optB88-vdW run on monoclinic MgZnSnO4 (space group Cm, monoclinic), fluorine replacing oxygen (site 5 of 6), 1/16 substitution (remark: doubtful: it includes the strain energy of another functional's geometry) finished: substitutional energy = -0.12 eV
OFR2 run on hexagonal Zr5AgSn3 (space group P63/mcm, hexagonal), cadmium replacing silver, 1/4 substitution (remark: doubtful: it includes the strain energy of another functional's geometry) finished: substitutional energy = -0.05 eV
MACE-MPA-0 (machine-learned potential) run on orthorhombic Cd2SSe (space group Pmm2, orthorhombic), chlorine replacing sulfur (site 2 of 2), 1/6 substitution finished: substitutional energy = -0.12 eV
r2SCAN+rVV10 run on trigonal Hf2SnSSe5 (space group P3m1, trigonal), zirconium replacing tin, 1/4 substitution (remark: doubtful: it includes the strain energy of another functional's geometry) finished: substitutional energy = -2.75 eV
DFT (r2SCAN) run on trigonal Ca2Au2PSb (space group P3m1, trigonal), sulfur replacing antimony, 1/9 substitution (remark: doubtful) finished: substitutional energy = -0.16 eV
SCAN+rVV10 run on HfSn3S4Se4 (space group P1), Br substituting for S (site 1 of 3), 1 in 12 (remark: doubtful: it includes the strain energy of another functional's geometry) finished: substitutional energy = -0.52 eV
r2SCAN+D3(BJ) run on monoclinic HfSn3S2Se6 (space group Pm, monoclinic), chlorine replacing sulfur (next to 3 Sn), 1/8 substitution finished: substitutional energy = -0.84 eV
DFT-PBEsol run on hexagonal Ni2Ge (space group P63/mmc, hexagonal), tin replacing germanium, 1/12 substitution finished: substitutional energy = 0.60 eV
AM05 run on Sr2TiPbO6 (space group P21/c), F substituting for O (site 2 of 3), 1 in 24 (remark: doubtful: it includes the strain energy of another functional's geometry) finished: substitutional energy = -1.45 eV
DFT (r2SCAN) run on Mg3N2 (space group Ia-3), Na substituting for Mg, 1 in 24 finished: substitutional energy = 3.36 eV
hybrid DFT (HSE06) run on open-framework Si (Si24), titanium substitutional (site 3 of 3), 1/36 substitution finished: substitutional energy = 2.11 eV
SG4 run on tetragonal La2Pd5P2 (space group P4/mmm, tetragonal), sulfur replacing phosphorus, 1/8 substitution (remark: doubtful: it includes the strain energy of another functional's geometry) finished: substitutional energy = 0.77 eV
DFT-PBEsol run on ZrTi2C3 (space group I4/mmm), Si substituting for C (next to 2 Ti and 4 Zr), 1 in 15 finished: substitutional energy = 3.41 eV
DFT-PBEsol run on tetragonal AgCuCdSnSe4 (space group I-4, tetragonal), chlorine replacing selenium, 1/20 substitution (remark: doubtful) finished: substitutional energy = -0.21 eV
r2SCAN+rVV10 run on monoclinic PbSnSSe (space group Cm, monoclinic), arsenic replacing selenium (next to 2 Pb and 3 Sn), 1/6 substitution finished: substitutional energy = 1.64 eV
DFT (LDA) run on skippenite (Bi2Se2Te) (space group R-3m, rhombohedral), germanium replacing selenium, 1/14 substitution (remark: doubtful: it includes the strain energy of another functional's geometry) finished: substitutional energy = 1.71 eV
DFT (r2SCAN) run on monoclinic AlSBr (space group C2/m, monoclinic), cadmium replacing aluminum, 1/12 substitution (remark: doubtful: it includes the strain energy of another functional's geometry) finished: substitutional energy = 2.89 eV
PET-MAD-S 1.6 (machine-learned potential) run on rhombohedral Sc2AsSb (space group R-3m, rhombohedral), tin replacing antimony, 1/7 substitution finished: substitutional energy = 1.41 eV
hybrid DFT (HSE06) run on monoclinic Ge4SSe3 (space group Pm, monoclinic), phosphorus replacing sulfur (site 1 of 2), 1/4 substitution (remark: doubtful: it includes the strain energy of another functional's geometry) finished: substitutional energy = 1.55 eV
DFT (r2SCAN) run on tetragonal EuCuGa3 (space group I4mm, tetragonal), silicon replacing gallium (5-fold site), 1/15 substitution (remark: not the ground state) finished: substitutional energy = 0.05 eV
hybrid DFT (HSE06) run on monoclinic In4NPAs2 (space group Pm, monoclinic), cadmium replacing indium (site 1 of 4), 1/16 substitution finished: substitutional energy = 1.14 eV
r2SCAN+rVV10 run on cubic antiperovskite Ca3GeO (space group Pm-3m), Ba substituting for Ca, 1 in 21 (remark: doubtful: it includes the strain energy of another functional's geometry) finished: substitutional energy = 1.02 eV
hybrid DFT (HSE06) run on tetragonal Zr5Te4 (space group I4/m, tetragonal), cadmium replacing zirconium (12-fold site), 1/15 substitution finished: substitutional energy = 1.07 eV
BEEF-vdW run on monoclinic Hf3VZn8 (space group Cm, monoclinic), aluminum replacing zinc (site 2 of 4), 1/24 substitution (remark: doubtful: it includes the strain energy of another functional's geometry) finished: substitutional energy = -0.49 eV
r2SCAN+rVV10 run on tetragonal Ti2MoCu (space group P4/mmm, tetragonal), manganese replacing titanium, 1/16 substitution finished: substitutional energy = 0.55 eV
PET-MAD-S 1.6 (machine-learned potential) run on cubic Sc4C3 (space group I-43d, cubic), lanthanum replacing scandium, 1/16 substitution finished: substitutional energy = 2.03 eV
hybrid DFT (HSE06) run on orthorhombic TiCoGe (space group Pnma, orthorhombic), silicon replacing germanium, 1/8 substitution finished: substitutional energy = -0.62 eV
DFT-PBEsol run on Mo2Rh3Co3 (space group P-6m2), Mn substituting for Co, 1 in 9 finished: substitutional energy = 0.03 eV
AM05 run on hexagonal CaYPd4Al2 (space group P-6m2, hexagonal), tantalum replacing yttrium, 1/4 substitution (remark: doubtful: it includes the strain energy of another functional's geometry) finished: substitutional energy = 2.25 eV
SG4 run on stannite Cu2ZnSiTe4, arsenic replacing silicon, 1/4 substitution finished: substitutional energy = 0.78 eV
DFT (r2SCAN) run on tetragonal La3SnO2 (space group I4/mmm, tetragonal), phosphorus replacing oxygen, 1/10 substitution finished: substitutional energy = 4.56 eV
hybrid DFT (HSE06) run on tetragonal Cu2InGaSe4 (space group I-42m, tetragonal), cadmium replacing gallium, 1/4 substitution (remark: doubtful: it includes the strain energy of another functional's geometry) finished: substitutional energy = 1.09 eV